Calculated properties

When substitutional Tc on the Ga site in monoclinic Ga2O3 (charge +1, spin 3/2, on the Ga site with 6 O at a mean 2.00 Å, about Cs symmetry, nucleus: Ga with 4 O at 1.82 to 1.89 Å, 3.36 Å from the atom with the most spin) is calculated with DD-PBE0 on HSE06 geometries, the quadrupole coupling eQVzz/h of ⁶⁹Ga is 19.7 MHz and the net spin on the atom (in its Voronoi cell) is 0.004 electrons.
When Cr on Ni's site in Ni2Si (space group Pnma) (the lowest of the inequivalent sites, rich limits set by the pure elements or spontaneous vacancies, ignoring other compounds) is calculated with RPBE on r²SCAN geometries (remark: not checked against measurements), the solution energy (Ni-rich, Cr from bulk Cr) is 0.89 eV and the solution energy (Si-rich, Cr from bulk Cr) is 0.12 eV.
When a metal with a share of the trapped electrons at interstitial H (charge -1; with two electrons trapped on metals) in amorphous In-Ga-Zn-O (In:Ga:Zn = 1:3:2) is calculated with r²SCAN ΔSCF (remark: not checked against measurements; a learned potential made the glass; without the cell's charged background, about 0.2 eV higher per unit of positive charge; some sites include a lasting rearrangement of the glass; most sites are probably less stable than at charge +1), the core-level Ga 2p binding-energy shift (relative to its element's mean in the defect-free film, mean over 20 sites where that is Ga) is -0.45 eV, the core-level Ga 2p binding-energy shift (relative to its element's mean in the defect-free film, lowest of 20 sites where that is Ga) is -0.96 eV, the core-level Ga 2p binding-energy shift (relative to its element's mean in the defect-free film, highest of 20 sites where that is Ga) is 0.05 eV, the core-level Zn 2p binding-energy shift (relative to its element's mean in the defect-free film, mean over 6 sites where that is Zn) is -0.08 eV, the core-level Zn 2p binding-energy shift (relative to its element's mean in the defect-free film, lowest of 6 sites where that is Zn) is -0.41 eV and the core-level Zn 2p binding-energy shift (relative to its element's mean in the defect-free film, highest of 6 sites where that is Zn) is 0.17 eV.
When monolayer ZrS2 on a polar monolayer of CuBiP2S6 (√3×√3 on 1×1 cells, rotated by 30°, the polar layer strained to fit, the polar layer's dipole towards ZrS2, which lies on its side with the Cu) is calculated with optB86b-vdW (remark: not checked against measurements; this method probably binds layers somewhat too strongly), the interlayer binding energy is 21.69 meV/Å².